| Crystal | Space group | Theory | Bulk modulus K [GPa] |
|---|---|---|---|
| monoclinic TiGe2O6 | C2, monoclinic | MACE-MPA-0 (machine-learned potential) | 24 |